DFT results

ReTiSr2O6 [Fm-3m]; MACE-MPA-0 (machine-learned potential); bulk elastic modulus 170 GPa
Hf3Ta3C2N [P3]; SevenNet-l3i5 (machine-learned potential); bulk elastic modulus 195 GPa
AlGa3N4 [P3m1]; PBEsol; bulk elastic modulus 192 GPa
Rh [Fm-3m]; PET-OMat-S (machine-learned potential); bulk elastic modulus 244 GPa; vs measured: bulk modulus 269 GPa
Li3LaPBi [P3m1]; PBE; bulk elastic modulus 45 GPa
Pt [Fm-3m]; PBE; bulk elastic modulus 253 GPa; vs measured: bulk modulus 276.4 GPa (300 K, Vinet fit, shock compression)
KTaO3 [Pm-3m]; PBEsol; bulk elastic modulus 203 GPa; vs measured: bulk modulus 235 GPa (cubic perovskite, adiabatic)
In4SbP3 [P-43m]; SevenNet-l3i5 (machine-learned potential); bulk elastic modulus 47 GPa
Al2AsSb [R3m]; PBE; bulk elastic modulus 56 GPa
AlPtCo [P3m1]; EAM (force field) (remark: doubtful: it relaxed to a cell whose proportions differ from the given one's by over 8%); bulk elastic modulus 177 GPa
PdHf2 [I4/mmm]; r2SCAN+rVV10; bulk elastic modulus 150 GPa
ZnCoTe2 [P-4m2]; MACE-MPA-0 (machine-learned potential); bulk elastic modulus 42 GPa
hexagonal diamond Si [P6_3/mmc]; Stillinger-Weber (force field); bulk elastic modulus 101 GPa; vs measured: Si (cubic diamond, Fd-3m): bulk modulus 98 GPa (298 K)
hexagonal InN; r2SCAN; bulk elastic modulus 139 GPa; vs measured: bulk modulus 139 GPa (wurtzite, from measured elastic constants)
AlSb [F-43m], constrained to the GaSb lattice; optB86b-vdW; bulk elastic modulus 56 GPa; vs measured: unstrained AlSb (F-43m): bulk modulus 58.1 GPa
FeAlBi2O6 [R3]; SevenNet-l3i5 (machine-learned potential); bulk elastic modulus 102 GPa
Cd2SeTe [P3m1]; PBE; bulk elastic modulus 38 GPa
InAlMgO4 [R3m]; SevenNet-l3i5 (machine-learned potential); bulk elastic modulus 151 GPa
ZnCdSe2 [R3m]; PBEsol+D3; bulk elastic modulus 63 GPa
GaP [F-43m], on the lattice of InP; PBE (remark: doubtful); bulk elastic modulus 22 GPa; vs measured: unstrained GaP (zincblende, F-43m): bulk modulus 88.7 GPa
WS3 [P6/mmm]; PBEsol; bulk elastic modulus 79 GPa
Ca2NiMoO6 [Fm-3m]; PET-OMat-S (machine-learned potential); bulk elastic modulus 142 GPa
NbTiBa2O6 [P4/mmm]; SevenNet-0 (machine-learned potential); bulk elastic modulus 155 GPa
L12 PtFe3 [Pm-3m]; EAM (force field); bulk elastic modulus 159 GPa
Ga3PAs2 [P3m1]; PBEsol; bulk elastic modulus 74 GPa
CaLa2ZrO6 [P21/c]; SevenNet-0+D3(BJ) (machine-learned potential); bulk elastic modulus 127 GPa
fcc Cu; LDA (remark: doubtful); bulk elastic modulus 199 GPa; vs measured: bulk modulus 142 GPa (0 K)
MoNbN2 [P-6m2]; PET-OMAD-S (machine-learned potential); bulk elastic modulus 328 GPa
Sn2SrCaO6 [P4/mmm]; LDA; bulk elastic modulus 175 GPa
Hf2LaKS6 [P4/mmm]; MACE-MPA-0 (machine-learned potential) (remark: doubtful: the cell is unstable against strain in DFT); bulk elastic modulus 66 GPa
Al4P3As [Cm]; PET-OMAD-S (machine-learned potential); bulk elastic modulus 79 GPa
Ni3Pt [Pm-3m], constrained to the MnNi3 lattice; PBEsol; bulk elastic modulus 347 GPa